{"formula": "e + AlCl(PH3) → Cl + Al(PH3)+ + 2e (dissociative ionization, gas phase)", "xc": "PBE0-D3(BJ)//ωB97X-D3(BJ)", "remark": "not checked against measurements", "E_th (thermochemical, 0 K) [eV]": 10.37}
{"formula": "dissociative electron capture by Zr(CF3)Cl3 in the gas phase giving ZrCl3 + CF3⁻", "xc": "r2SCAN-D4//ωB97X-D3(BJ)", "remark": "not checked against measurements", "E_th (thermochemical, 0 K) [eV]": 1.15}
{"formula": "the gas-phase dissociative ionization e⁻ + Te(NH2)(NEtMe) → Te(NH2) + NEtMe⁺ (rearranged) + 2 e⁻", "xc": "CCSD(T)//ωB97X-D3(BJ)", "remark": "not checked against measurements", "E_th (thermochemical, 0 K) [eV]": 7.13}
{"formula": "gas-phase dissociative ionization e⁻ + InH(OtBu) → InH⁺ + OtBu + 2 e⁻", "xc": "r2SCAN-D4//ωB97X-D3(BJ)", "remark": "not checked against measurements", "E_th (thermochemical, 0 K) [eV]": 9.89}
{"formula": "process e⁻ + BH2(OH) → BH2⁻ + OH (DEA, gas phase)", "xc": "CCSD(T)//ωB97X-D3(BJ)", "remark": "not checked against measurements; a ground state's spin is unsure", "E_th (thermochemical, 0 K) [eV]": 6.21}
{"formula": "e + CH2FI → I + CH2F+ + 2e (dissociative ionization, gas phase)", "xc": "PBE0-D3(BJ)//ωB97X-D3(BJ)", "E_th (thermochemical, 0 K) [eV]": 11.41}
{"formula": "gas-phase reaction e + AlCl2(OH) → OH⁺ + AlCl2 + 2e", "xc": "CCSD(T)//ωB97X-D3(BJ)", "remark": "not checked against measurements", "E_th (thermochemical, 0 K) [eV]": 18.41}
{"formula": "gas-phase dissociative ionization e⁻ + In(hfac) → In⁺ + hfac + 2 e⁻", "case": "hfac: hexafluoroacetylacetonato", "xc": "r2SCAN-D4//ωB97X-D3(BJ)", "remark": "not checked against measurements", "E_th (thermochemical, 0 K) [eV]": 10.18}